Computed values

Formula, Case, Theory, Calculated VBM–CBM gap [eV]
cubic ClCsO4, under uniaxial strain of -0.5% in the [110] direction, HSE06@PBE, 7.22